formula	symmetry	system	method	remark	result
rhombohedral ZnInGaO₄ (indium gallium zinc oxide)	R3m, #160	point defect Ti_In	DFT-r2SCAN	-	nearest-neighbour Ti–O distance, charge state +1 1.97 Å; Δr(Ti) from the lattice site, q = +1 0.07 Å; nearest-neighbour Ti–O distance, charge state 0 2.07 Å; Δr(Ti) from the lattice site, q = 0 0.01 Å
tetragonal ZrO₂ (zirconium dioxide)	P4₂/nmc, #137	point defect Ti_Zr	DD-RSH-CAM	this charge state isn't settled	nearest-neighbour Ti–O distance, charge state -2 2.18 Å; Δr(Ti) from the lattice site, q = -2 0.00 Å
rhombohedral LAO	R3̄c, #167	point defect Tiᵢ	DFT-HSE06	the guest may have taken a host atom's site	nearest-neighbour Ti–O distance, charge state +4 1.79 Å